According to RPBE, Mo on Al(110) in pseudomorphic registry (remark: the same calculation in r2SCAN+rVV10 missed its lab check on wetting) has a film growth energy per atom for ML 1 with unstrained bulk metal as the reference (negative sign = wetting) of 1.15 eV, a ΔE<sub>f</sub> (ML 2) per atom vs. unstrained bulk metal of 0.13 eV, a ΔE<sub>f</sub> (ML 3) per atom vs. unstrained bulk metal of 0.14 eV, a first-monolayer wetting energy per unit area relative to the bulk metal (negative = wetting) of 1.57 J/m^2, a monolayer binding energy per adatom, relative to atoms in vacuum, for the first ML (> 0 if bound) of 4.50 eV and an energy cost per atom of placing the first monolayer in the second layer, with the substrate's top layer above it of -1.37 eV.
At the rev-vdW-DF2 level, the reaction H2* → 2 H* on Al-terminated RuAl(100) precovered with 1.9 tmm per nm² (1.07 nm² cell, tmm: trimethylenemethane) shows a r‡(H–H), breaking bond of 1.06 angstrom, an absolute value of the transition-state imaginary frequency, frozen slab of 1159 1/cm, a transition-state net Bader charge of the adsorbate of -0.56 e and a ZPE(TS) − ZPE(reactant state) of -0.01 eV.
According to LAK on r2SCAN geometries, an In atom (bonded to 5 O; 2.76 Å from the defect) at interstitial H (charge -1; as a hydroxyl; nearest metals Zn at 2.3 Å, Ga at 2.3 Å, In at 2.6 Å, In at 2.8 Å and In at 2.8 Å) in amorphous InGaZnO<sub>4</sub> with a low mass density of 4.75 g cm⁻³ (remark: such values missed their lab check, which had only other elements; a learned potential made the glass; it may ionize in a larger cell; metals trap two of the electrons, and in HSE06 such forms are almost never as stable as charge +1; includes a lasting rearrangement of the glass) has a ¹¹⁵In nuclear quadrupole coupling constant (C_Q) of 221 MHz.
At the DFT (r2SCAN) level, Ir (space group Fm-3m, no. 225) (under a constant hydrostatic pressure of 4 GPa, in shear on (111) along [11-2], other stresses relaxed, stress and strain counted from the hydrostatic state) (remark: past the first instability in r2SCAN) shows a lowest phonon frequency on a small supercell's q-grid at shear strain γ = 12.2% (zone-center acoustic modes omitted, negative for an unstable mode) of -1.32 THz.
According to rev-vdW-DF2, Si in place of one Co atom in the top plane of the Co/Si-terminated CoSi2(110) surface (remark: this method missed its lab check on pure metals) has a Si-on-Co substitutional formation energy E<sub>form</sub> with chemical potentials from the elemental solids (Co ferromagnetic) of 0.60 eV and a seg. energy (ref. like site at depth 3.8 Å, negative favors this site) of -1.38 eV.
At the B2GP-PLYP-D3(BJ)//ωB97X-D3(BJ) level, the electron-induced loss of a singly charged fluorine cation from gas-phase WSF<sub>2</sub> leaving neutral WSF and 2 free electrons (remark: not checked against measurements) shows a thermodynamic threshold energy at 0 K of 23.55 eV.
According to DFT (r2SCAN), Mg<sub>Si</sub>-Si<sub>N</sub> in beta-N<sub>4</sub>Si<sub>3</sub> (space group P6<sub>3</sub>/m, no. 176) (charge -2, C1 but nearly Cs symmetry, atom: the defect's Mg, with 4 N and 1 Si as neighbours) (remark: further local modes may be missing) has an Einstein frequency along the stiffest axis (all other atoms fixed) of 545 1/cm, a ν̃_E (intermediate-stiffness axis, all other atoms fixed) of 481 1/cm and an Einstein wavenumber along the softest principal axis (all other atoms fixed) of 290 1/cm.
At the B2GP-PLYP-D3(BJ)//ωB97X-D3(BJ) level, the electron-induced loss of a singly charged iodine cation from gas-phase GaClI<sub>2</sub> leaving neutral GaClI and 2 free electrons (remark: not checked against measurements) shows a thermodynamic threshold energy at 0 K of 13.14 eV.
At the hybrid DFT (HSE06) level, C<sub>Al</sub> in α-Al<sub>2</sub>O<sub>3</sub> (remark: this method missed its lab check on levels) shows a ZPL (h⁺ capture at q = 0) of 4.75 eV, a lattice relaxation energy for hole capture by the 0 charge state of 2.20 eV, a mean phonon energy ħω for hole capture at q = 0 of 94 meV, a lower-bound estimate of the Huang–Rhys parameter S for hole trapping in charge state 0 of 23.5, a ΔE<sub>b</sub> (classical, nonradiative hole capture, q = 0) of 0.74 eV and a photoluminescence peak energy for radiative recombination of a valence-band hole with the defect in charge state 0 of 2.55 eV.
According to r2SCAN on HSE06 geometries, B<sub>C</sub>-H<sub>i</sub> in 4H-CSi (4H polytype, charge -1, spin 1/2, on the quasi-cubic site of C, about Cs symmetry, nucleus: C with 4 Si at 1.87 to 1.89 Å, 3.44 Å from the atom with the most spin) (remark: this charge is never the stable one; in a test radical the isotropic part was over 25% off the all-electron value) has an A<sub>iso</sub>(¹³C) of 34.1 MHz and a dipolar part of the ¹³C hyperfine interaction, (A∥ − A<sub>iso</sub>)/2 of 2.27 MHz.
According to transition-state theory with Eckart tunneling on r2SCAN-D4//ωB97X-D3(BJ), the gas-phase reaction HfI4 + cyclo[OSiH2OSiH2OSiH2] → Hf(OSiH2OSiH2OSiH2I)I3 (second reactant: a molecular model of a siloxane ring of three Si; surface modeled: silica) (remark: not checked against measurements) has a log10 k at 100 °C (high-pressure limit, k in cm³ molecule⁻¹ s⁻¹) of -24.5, a log10 k at 200 °C (high-pressure limit, k in cm³ molecule⁻¹ s⁻¹) of -22.4, a log10 k at 300 °C (high-pressure limit, k in cm³ molecule⁻¹ s⁻¹) of -21.0 and a log10 k at 400 °C (high-pressure limit, k in cm³ molecule⁻¹ s⁻¹) of -20.0.
According to r2SCAN-D4//ωB97X-D3(BJ), the vapor-phase elimination of atomic O from MoO(OH)<sub>2</sub> to give Mo(OH)<sub>2</sub> (remark: not checked against measurements; a ground state's spin is unsure) has a BDE at 0 K of 6.83 eV.
According to rev-vdW-DF2, the reaction CH3CH* → CH3C* + H* on Al-terminated γ-TiAl(110) (remark: not checked against measurements) has a ΔE of reaction with adsorbates at infinite separation of -0.39 eV.
According to RPBE on r2SCAN+rVV10 geometries, In/1T-PtSe<sub>2</sub> monolayer with one upper-face Se monovacancy (one In atom, no substrate) (remark: not checked against measurements; may not be converged; the highest hop lies on one face, not in the crossing) has an E<sub>a</sub> for penetration of the sheet from above, from the landing site of 1.41 eV, a bottom-to-top penetration barrier (E<sub>b</sub>) from the as-landed adsorbed state of 0.96 eV and a cross-layer diffusion barrier from the global-minimum site of 1.17 eV.
At the PBE0-D3(BJ) level, gaseous AlH2(NEt2) shows an Al-H bond length (central atom to ligand) of 1.584 angstrom, an Al-N bond length (central atom to ligand) of 1.772 angstrom, an IAO atomic charge at the Al center of 0.80 e and a net Bader charge on the Al center of 2.27 e.
According to ωB97X-D3(BJ), gaseous BHFCl⁺ (doublet, cation of: chlorofluoroborane) has a B–H separation of 1.288 angstrom, a B–F separation of 1.261 angstrom, a B–Cl separation of 1.719 angstrom, a Cl–B–F angle of 140 degrees, a Cl–B–H angle of 92 degrees and a F–B–H angle of 128 degrees.
At the rev-vdW-DF2 level, the reaction (CH3)3CNH2* → (CH3)3CNH* + H* on Si-terminated Mo3Si(110) shows a N-H separation at the saddle point for the dissociating bond of 1.54 angstrom, an absolute value of the transition-state imaginary frequency, frozen slab of 1318 1/cm, a transition-state net Bader charge of the adsorbate of -0.57 e and a ZPE(TS) − ZPE(reactant state) of -0.27 eV.
At the DFT (r2SCAN) level, an O atom (neighbours Ga at 1.82 Å (which has 4 O), In at 2.12 Å (6 O), Zn at 2.14 Å (5 O); 3.02 Å from the defect) at an O vacancy holding one H (charge +1; as H on metal; the missing O was bonded to 2 In and 1 Ga; nearest metals In at 2.1 Å, In at 2.1 Å, Ga at 2.8 Å, Zn at 3.7 Å and Ga at 3.9 Å) in amorphous indium gallium zinc oxide with an atomic ratio of In:Ga:Zn = 2:1:1 (remark: such values missed their lab check; a learned potential made the glass; includes a lasting rearrangement of the glass) shows a ¹⁷O QCC (C_Q) of -4.51 MHz and an electric field gradient asymmetry parameter of 0.54.
According to harmonic transition-state theory on r2SCAN+rVV10//rev-vdW-DF2, the reaction HCHO* → HCO* + H* on Mo(110) (remark: the same calculation in rev-vdW-DF2 missed its lab check on barriers) has a log10(k<sub>1</sub>/s⁻¹), forward step, T = 200 °C of 9.7, a log10(k<sub>1</sub>/s⁻¹), forward step, T = 300 °C of 10.3, a log10(k<sub>1</sub>/s⁻¹), forward step, T = 400 °C of 10.8, a common logarithm of the rate constant of the back reaction in s⁻¹ per site, at 300 °C and unit coverages of 5.0 and a log10 of the fraction of gas-phase collisions with the surface that lead to reaction at 300 °C of 0.0.
According to LAK on r2SCAN geometries, an O atom (bonded to 4 Zn; 3.51 Å from the defect) at an O vacancy (charge 0; the missing O was bonded to 4 Zn; nearest metals Zn at 1.5 Å, Zn at 1.5 Å, Zn at 1.8 Å, Ga at 2.9 Å and Zn at 3.0 Å) in amorphous Ga-Zn oxide (Ga:Zn = 1:2) (remark: such values missed their lab check; a learned potential made the glass) has a ¹⁷O QCC (C_Q) of -1.82 MHz.
According to ωB97M-V//ωB97X-D3(BJ), gaseous AlMe2(CF3) (name: dimethyl(trifluoromethyl)aluminium) has a C 2p character of the orbital vacated on vertical ionization of 61 %, a F 2p character of the orbital vacated on vertical ionization of 13 %, an Al 3p character of the orbital vacated on vertical ionization of 10 %, a C 2s character of the orbital vacated on vertical ionization of 7 %, a H 1s character of the orbital vacated on vertical ionization of 5 % and an RMS radius of the orbital vacated by vertical ionization of 2.0 angstrom.
According to PBE0-D3(BJ)//ωB97X-D3(BJ), dissociative electron capture by Lu(OH)<sub>2</sub> in the gas phase giving Lu(OH) + OH⁻ (remark: not checked against measurements) has a thermodynamic threshold energy at 0 K of 2.92 eV.
According to DFT (r2SCAN), an interstitial La in OSG (SiCOH) (a quarter of bridging linkages CH<sub>2</sub>) (mean over cells' lowest sites) (remark: not checked against measurements; the glass is a bond-switching model) has a (3+/2+) triple donor level above the valence band of 1.53 eV, a (2+/+) double donor level above the valence band of 1.65 eV and a (+/0) donor level above the valence band of 4.28 eV.
At the HSE06 on r2SCAN geometries level, an O atom (bonded to 4 In at 2.14 to 2.21 Å) in amorphous In-Ga-Zn oxide (In:Ga:Zn = 4:1:1) (defect-free, quenched sample 2) (remark: such values missed their lab check; a learned potential made the glass) shows a ¹⁷O QCC (C_Q) of 1.05 MHz.
At the r2SCAN+rVV10 level, one Re atom on suspended single-layer h-BN with a 21.8° tilt GB made of 5-7 rings, B-B bonded (where it lands from above) (remark: this method missed its lab check) shows a signed height from the midplane of the layer, positive above of 2.16 angstrom.
According to r2SCAN-D4//ωB97X-D3(BJ), gaseous IrHF3 (name: trifluorohydridoiridium) has an electronic energy of the S = 3/2 state relative to the S = 1/2 state of -0.01 eV.
At the transition-state theory on ωB97M-V//r2SCAN+rVV10 level, the reaction Si-H* + Hf(MeCp)2Me(OMe) → Si-Hf(MeCp)2(OMe)* + CH4 (Hf(MeCp)2Me(OMe) = methoxo(methyl)bis(methylcyclopentadienyl)hafnium) on silicon (100) surface, 2×1 dimer reconstruction, with one hydrogen atom on each dimer atom (1.18 nm² cell, gas at 10 Pa) (remark: r2SCAN+rVV10 missed its lab check on sticking probabilities; with estimated vibrations) shows an Arrhenius activation energy of the surface reaction starting from the adsorbed state at 250 °C of 1.66 eV, a log10 of the rate constant from the adsorbed state in s⁻¹ at 250 °C of -2.7, a log10 of the reverse rate constant in s⁻¹ at 250 °C of -2.6 and a log10 of the reactive sticking probability at 250 °C of -14.2.
At the DD-RSH-CAM level, Ge<sub>Ti</sub> in anatase O<sub>2</sub>Ti shows a nearest-neighbor Ge-O distance (charge state +2) of 1.79 angstrom, a distance of the Ge atom from the lattice site, charge +2 of 0.27 angstrom, a nearest-neighbor Ge-O distance (charge state +1) of 1.83 angstrom, a distance of the Ge atom from the lattice site, charge +1 of 0.14 angstrom, a nearest-neighbor Ge-O distance (charge state 0) of 1.88 angstrom and a distance of the Ge atom from the lattice site, charge 0 of 0.01 angstrom.
According to harmonic transition-state theory on RPBE//rev-vdW-DF2, the reaction C6H6* → cyclo[CCHCHCHCHCH]* + H* on Ru/Si-terminated CsCl-type RuSi(110) (remark: the barrier may be too low, as DFT didn't follow the whole path; the reactant is unbound in this method, so this means little) has a log10(k<sub>1</sub>/s⁻¹), forward step, T = 200 °C of 5.8, a log10(k<sub>1</sub>/s⁻¹), forward step, T = 300 °C of 7.2 and a log10(k<sub>1</sub>/s⁻¹), forward step, T = 400 °C of 8.2.
At the r2SCAN+rVV10 level, Pca2₁ Hf<sub>0.5</sub>Zr<sub>0.5</sub>O<sub>2</sub> with 6.25% Ga on cation sites, compensated by vacancies on 1.56% of O sites ((001) film at +1% biaxial strain, one quasi-random Hf15Zr15Ga2O63 cell) shows an O effective coordination number of 3.3 and an average first-shell bond length of O of 2.126 angstrom.
According to r2SCAN+rVV10//rev-vdW-DF2, the reaction Ni(CH2CHCH2)(Cp)* + H* → Ni(Cp)* + CH3CHCH2* on Si-terminated NiSi2(111) (remark: the same calculation in rev-vdW-DF2 missed its lab check; only an estimate, as no saddle converged) has an activation barrier from reactants adsorbed at infinite separation of 1.56 eV.
At the DFT (r2SCAN) level, N migration by the interstitial mechanism in zinc-blende AlAs (space group F-43m) (path: the lowest for long-range travel, charge -1) (remark: not checked against measurements) shows an E<sub>m</sub>(ΔV/V<sub>0</sub> = -1.5%, hydrostatic strain) of 1.581 eV, an E<sub>m</sub>(ΔV/V<sub>0</sub> = +1.5%, hydrostatic strain) of 1.626 eV, an activation energy for migration in the most favorable orientation, (001) biaxial strain of -2% of 1.632 eV, an activation energy for migration in the most favorable orientation, (001) biaxial strain of +2% of 1.565 eV, an E<sub>m</sub> under [110] uniaxial stress at -1% strain (most favourable orientation) of 1.594 eV and an E<sub>m</sub> under [110] uniaxial stress at +1% strain (most favourable orientation) of 1.580 eV.